DFT-PBEsol gives Ba2HfPoO6 in C2/m, #12 a formation energy of -2.64 eV/atom.

DFT-r2SCAN predicts that vanadium osmium phosphide (VOsP) in Pnma, #62 has a magnetic moment of 0.00 μB per atom.

DFT-PBEsol predicts that barium aluminum silicide (BaAl2Si2) in Pnma, #62 has a mean linear thermal expansion coefficient at 300 K (full QHA, PBEsol) of 11.0 ppm/K and a proportion of the expansion from γ > 0 modes offset by γ < 0 modes at 300 K in PBEsol of 0.0 %.

DFT-r2SCAN gives SiN2 in Pa-3, #205 a magnetic moment of 0.00 μB per atom.